First-principles data

| formula | method | remark | result |
|---|---|---|---|
| SrZrO<sub>3</sub>(110) [Pm-3m]/AlInAs<sub>2</sub>(100) [P-4m2] [zincblende (110)] interface | r2SCAN+rVV10 | - | W<sub>sep</sub> 1.91 J/m²; minimum interfacial distance 1.78 Å; interfacial dipole energy -1.81 eV |
| Tl solute in Ni at 600 K | r2SCAN | - | segregation free energy at grain boundaries (ΔF<sub>seg</sub>) -0.943 eV; segregation energy at the most favorable site -1.35 eV; volume change per solute atom 10.9 Å3 |
| TaC(100) [Fm-3m] deposited on Bi<sub>2</sub>Al<sub>4</sub>O<sub>9</sub>(100) [Pbam], fit 2 | r2SCAN+rVV10 with HSE06 band edges | this method failed a lab check: a barrier's change between two metals on one substrate | n-type Schottky barrier 1.63 eV; p-type Schottky barrier 2.23 eV |
| MoO<sub>2</sub>(100) [P2<sub>1</sub>/c]/WC(11-20) [P-6m2] interface | r2SCAN+rVV10 | - | W<sub>sep</sub> 3.11 J/m²; minimum interfacial distance 1.96 Å; Φ(MoO<sub>2</sub>) − Φ(WC) -0.438 eV |
| HfH<sub>2</sub>(112) [I4/mmm]/SiO<sub>2</sub>(001) [P4<sub>1</sub>2<sub>1</sub>2] interface | r2SCAN+rVV10 | - | minimum interfacial distance 1.96 Å; interfacial dipole energy -4.57 eV |
| Li<sub>3</sub>Sb(110) [Fm-3m] on top of ZnS(110) [F-43m] | r2SCAN+rVV10 with HSE06 band edges | - | hole barrier from Li<sub>3</sub>Sb into ZnS 2.07 eV; electron barrier from ZnS into Li<sub>3</sub>Sb -0.304 eV |
| 2D heterostructure ZrS<sub>2</sub>/GaSe | r2SCAN+rVV10 with HSE06 band edges | this method failed a lab check: barrier for holes | hole barrier from GaSe into ZrS<sub>2</sub> 0.622 eV |
| NaTlO<sub>2</sub>(10-14) [R-3m]/RuSb<sub>2</sub>(101) [Pnnm] interface | r2SCAN+rVV10 | - | W<sub>sep</sub> 1.29 J/m²; minimum interfacial distance 2.06 Å; interfacial dipole energy -0.861 eV |
| Pm-3m TbMg(110) on Pnma GeSe(001) | r2SCAN+rVV10 | this method failed a lab check: work of separation | W<sub>sep</sub> 2.55 J/m² |
| Ba<sub>2</sub>PbO<sub>4</sub>(110) [I4/mmm] on top of SrO(100) [Fm-3m] | r2SCAN+rVV10 with HSE06 band edges | - | hole barrier from Ba<sub>2</sub>PbO<sub>4</sub> into SrO -0.192 eV; electron barrier from SrO into Ba<sub>2</sub>PbO<sub>4</sub> -2.56 eV |
| 2D heterostructure WSi<sub>2</sub>N<sub>4</sub>/GaTe | r2SCAN+rVV10 with HSE06 band edges | - | electron barrier from GaTe into WSi<sub>2</sub>N<sub>4</sub> 0.540 eV |
| PtSTe on WSe2 | r2SCAN+rVV10 with HSE06 band edges | this method failed a lab check: barrier for holes | hole barrier from WSe<sub>2</sub> into PtSTe -0.250 eV |